PBEsol ΔSCF on r2SCAN+rVV10 geometries gives a surface Ru atom (bonded to 9 Ru; 1.2 Å below the surface's top heavy atom; one of 4 alike) of O(2×2)/Ru(0001) surface with hcp-site O at 1/4 ML coverage a Ru 3d5/2 core-level binding energy relative to EF (calibrated against one experimental peak) of 279.53 eV and a XPS chemical shift of Ru 3d5/2 from the substrate component of -0.47 eV.

PBEsol ΔSCF on r2SCAN+rVV10 geometries predicts that a surface Ru atom (bonded to 6 Al and 4 Ru, and to Si of the adsorbate; 0.1 Å above the adsorbate-free surface's top heavy atom; one of 2 alike) beside intact adsorbed SiF2 on clean RuAl(110) surface (θ = 1.00 nm⁻²) (remark: its lab check passed, but had no case like this; its calibration, in a metal, may not carry over) has a Ru 3d5/2 core-level binding energy relative to EF (calibrated against one experimental peak) of 278.73 eV.